Simulation summary

optB86b-vdW run on PtSe8Zr3 [P-3m1], at 3 GPa finished: N(E) within ~0.4 eV of EF = 0.200 states/eV per atom